- tetragonal TaRu₂Ge (space group I4/mmm): r2SCAN meta-GGA magnitude of the Ta quadrupole coupling constant 462 MHz, highest Ta NQR frequency 98.9 MHz, electric field gradient Vzz at Ge 0.93 ×10²¹ V/m², ηQ(Ge) 0.00, magnitude of the Ge quadrupole coupling constant 4.41 MHz, highest Ge NQR frequency 0.735 MHz
- NaNd2RuO6 (space group P21/c): r2SCAN meta-GGA shear modulus 61.1 GPa, Young modulus 158 GPa, transverse contraction ratio 0.29, mass density 6.55 g/cm^3, bulk modulus under hydrostatic loading 125 GPa, elastic anisotropy (universal index) 0.21